First-principles data

LiIrGe₂O₆ (R3)
functional: MACE-MPA-0 (machine-learned potential)
lowest zone-centre optic mode frequency (negative when imaginary): 151.6 1/cm

C₄F₆ (R-3m)
functional: r2SCAN+D3(BJ)
theoretical E_gap: 6.54 eV

RuTi₄Al₅ (P4/mmm)
functional: HSE06 hybrid DFT
theoretical E_gap: 0.00 eV

Cs2SbF6 (Fm-3m)
functional: r2SCAN meta-GGA
cell volume per atom: 21.7 Å^3/atom

Cu₇Sn (Fm-3m)
functional: vdW-DF2
B_0: 105 GPa

Na₂ZnSiS₄ (Pc)
functional: PET-MAD-S 1.6 (machine-learned potential)
formation energy: -1.15 eV atom⁻¹

lithium aluminum diselenide (LiAlSe₂) (I4/mcm)
functional: DFT (PBEsol)
lowest zone-centre optic mode frequency (negative when imaginary): -108.0 1/cm

Pb3SnSeTe2S (Fmm2)
functional: PET-OMat-S (machine-learned potential)
remark: doubtful: the cells may differ in a second way, such as a distortion that only some of them made, so their differences needn't come from the stated change
energy difference ΔE with respect to the Pmm2 arrangement having 46% dissimilar-atom pairs: -5.781 meV/atom

NbAs (I41md), -2.25% uniaxial strain along [110]
functional: BEEF-vdW
E(ε) − E(0): 9.104 meV/atom
σ (uniaxial, tension positive): -7.410 GPa

Ga₂B₂P₃Sb (R3m), +3% biaxial strain in the (0001) plane
functional: TASK
average electron effective mass: 0.19 m0

Zr₂PbP (P6₃/mmc), -1.5% biaxial strain in the (10-10) plane, other dimensions held
functional: PET-MAD-S 1.6 (machine-learned potential)
E(ε) − E(0): 6.922 meV/atom
direction-averaged in-plane stress σ_ip (positive for tension): -3.424 GPa

COSe (R3m), on the lattice of COS
functional: rVV10
VRH shear modulus G: 7.83 GPa
VRH Young's modulus: 20.34 GPa
c11: 22.84 GPa
c12: 10.91 GPa
c13: 5.66 GPa

CrRu5Si4 (P4/mmm)
functional: DFT (PBEsol)
remark: not the ground state
cell volume per atom: 12.4 Å^3/atom

Rb₂O₈IBr (I-4m2)
functional: DFT-LDA
remark: doubtful: it includes the strain energy of another functional's geometry
formation energy: -0.66 eV atom⁻¹

C₉Cl₅N (P-1)
functional: r2SCAN meta-GGA
ε_∞ (isotropic average): 3.164
polarization-averaged long-wavelength refractive index: 1.779

NaGaAs (C2/m)
functional: DFT-LDA
density of states within about 0.2 eV of the Fermi energy: 0.098 states/eV per atom